Computed values

r²SCAN run on rhombohedral Al₁₆Nd₁₅O₄₈ (R32, no. 155) finished: bulk modulus B_0 = 199 GPa
r2SCAN+U run on Sr8ScV3O16 (P-1) finished: bulk modulus B_0 = 132 GPa
r2SCAN+rVV10 run on rhombohedral AgAuO₄Sc₂ (R3̄m, no. 166) finished: bulk modulus B_0 = 147 GPa
r²SCAN run on triclinic As₉Bi₇O₂₄ (P1, no. 1) finished: bulk modulus B_0 = 26 GPa
r2SCAN+rVV10 run on monoclinic As₆GaIn₅Te₆Zn₆ (Pm, no. 6) finished: bulk modulus B_0 = 56 GPa
r²SCAN run on monoclinic Al₃FeNbSc (Cm, no. 8) finished: bulk modulus B_0 = 125 GPa
r²SCAN run on monoclinic Al₂CaMgN₆Si₂ (P2₁, no. 4) finished: bulk modulus B_0 = 187 GPa
r²SCAN run on trigonal BrI₃In₄MgSnTe₄ (P3m1, no. 156) finished: bulk modulus B_0 = 13 GPa